Simulation summary

compound  symmetry  system  functional  remark  result
interstitial H near the HfO₂/In-terminated InAs(001) interface  -  1.3 Å into the InAs from interface 1, the upper cation-terminated (001) face of InAs against HfO2, bonded to 1 O at charge +1, bonded to 1 O at charge -1  HSE06  one site in one model; one charge is only metastable; the H stays a proton, with its electrons on the stack's own atoms; its depth differs with its charge; this method missed its lab check; includes rebonding  mass-weighted displacement ΔQ between the charge states (0/-1) 24.7 amu^½ Å
bixbyite In₂O₃  Ia3̄, No. 206  Re replacing In, In site with 6 O ligands, mean bond length 2.19 Å, net spin moment 0 μB when the charge is +4 and 1 μB when it is +3  HSE06  -  mass-weighted displacement ΔQ between the charge states (+4/+3) 1.74 amu^½ Å; largest displacement of an atom between the charge states (+4/+3) 0.09 Å
beta-SiC  -  Ag replacing Si, spin state with total moment 3 μB for defect charge 0 and 2 μB for defect charge -1  r2SCAN  the spin is unsure  mass-weighted displacement ΔQ between the charge states (0/-1) 0.68 amu^½ Å; largest displacement of an atom between the charge states (0/-1) 0.04 Å
diamond cubic Si  Fd-3m  Sb on Si's site next to interstitial Si, net spin 1 μB at charge 0 and 0 μB at charge -1  HISS  it has rearranged away from the named sites  mass-weighted displacement ΔQ between the charge states (0/-1) 1.02 amu^½ Å; largest displacement of an atom between the charge states (0/-1) 0.07 Å
monoclinic InGaZnO₄ (indium gallium zinc oxide)  P2/m, No. 10  Sn replacing Ga next to an In vacancy defect, cation-ordered structure, In site coordinated by 6 O, average distance 2.19 Å, total magnetic moment 2 μB for q = 0 and 1 μB for q = -1  HSE06  one charge is never the lowest (negative U); the same atoms are lower as another defect  mass-weighted displacement ΔQ between the charge states (0/-1) 2.99 amu^½ Å; largest displacement of an atom between the charge states (0/-1) 0.19 Å
beta-Si₃N₄  -  Ti replacing Si next to a H interstitial, μ_tot(q = +1) = 0 μB, μ_tot(q = 0) = 1 μB, q = 0 in a metastable atomic configuration  HISS  -  mass-weighted displacement ΔQ between the charge states (+1/0) 1.06 amu^½ Å; largest displacement of an atom between the charge states (+1/0) 0.11 Å
GaAs (gallium arsenide)  -  Cl replacing As, spin state with total moment 0 μB for defect charge +2 and 1 μB for defect charge +1  DD-r²SCAN  one charge is never the lowest (negative U)  mass-weighted displacement ΔQ between the charge states (+2/+1) 4.50 amu^½ Å; largest displacement of an atom between the charge states (+2/+1) 0.57 Å
interstitially incorporated H close to where the SiO₂ film meets the 4H-SiC(112̄0) substrate  -  interface 1, site 1.5 Å inside 4H-SiC, bonding (1C, 1Si) at +1 and 2Si at -1  HSE06  one site in one model; this method missed its lab check; includes rebonding  mass-weighted displacement ΔQ between the charge states (+1/-1) 5.1 amu^½ Å
α-Al2O3  R-3c  Ag on Al's site, net spin 0 μB at charge +2 and 1 μB at charge +1  r2SCAN  -  mass-weighted displacement ΔQ between the charge states (+2/+1) 1.11 amu^½ Å; largest displacement of an atom between the charge states (+2/+1) 0.11 Å
tetragonal rutile SnO₂  -  Mo replacing Sn, spin state with total moment 1 μB for defect charge +1 and 2 μB for defect charge 0  r2SCAN  one charge would lose its carrier to a band  mass-weighted displacement ΔQ between the charge states (+1/0) 1.03 amu^½ Å; largest displacement of an atom between the charge states (+1/0) 0.07 Å
Ga vacancy near the interface of Al₂O₃ on In₀.₅Ga₀.₅As(001) with As surface termination  -  d = 2.4 Å from interface 1 on the In₀.₅Ga₀.₅As side, upper In₀.₅Ga₀.₅As (001) face with As termination contacting Al₂O₃, 4×As coordination  HSE06  one site in one model; one charge is only metastable; includes a wider rearrangement of the stack; not converged with the cell's size; this method missed its lab check; includes rebonding  mass-weighted displacement ΔQ between the charge states (-1/-3) 32.8 amu^½ Å
CdTe (cadmium telluride)  -  Zr replacing Cd, spin state with total moment 0 μB for defect charge +2 and 1 μB for defect charge +1  r2SCAN  -  mass-weighted displacement ΔQ between the charge states (+2/+1) 2.85 amu^½ Å; largest displacement of an atom between the charge states (+2/+1) 0.06 Å
cubic diamond (C)  -  interstitial C next to a H interstitial, spin state with total moment 1 μB for defect charge 0 and 0 μB for defect charge -1  r2SCAN  -  mass-weighted displacement ΔQ between the charge states (0/-1) 0.24 amu^½ Å; largest displacement of an atom between the charge states (0/-1) 0.02 Å
rutile TiO₂  P4₂/mnm, No. 136  Pt replacing Ti, spin state with total moment 1 μB for defect charge -1 and 0 μB for defect charge -2  HSE06  the spin is unsure; depends on the cell's size  mass-weighted displacement ΔQ between the charge states (-1/-2) 0.99 amu^½ Å; largest displacement of an atom between the charge states (-1/-2) 0.04 Å
ordered Hf₀.₅Zr₀.₅O₂  Pc, No. 7  N replacing O, O site, 2 Hf + 2 Zr neighbours at a mean 2.19 Å, net moment 1 μB at charge +4 and 0 μB at charge +3  r2SCAN  it has rearranged away from the named sites; one charge is never the lowest (negative U)  mass-weighted displacement ΔQ between the charge states (+4/+3) 2.89 amu^½ Å; largest displacement of an atom between the charge states (+4/+3) 0.15 Å
monoclinic Ga₂O₃  -  vanadium replacing Ga, 6-coordinate Ga site, mean Ga–O bond length 2.00 Å, spin-only moments 0 μB (charge +2) and 1 μB (charge +1), charge +2 in a higher-lying local minimum  r2SCAN  -  mass-weighted displacement ΔQ between the charge states (+2/+1) 2.28 amu^½ Å; largest displacement of an atom between the charge states (+2/+1) 0.12 Å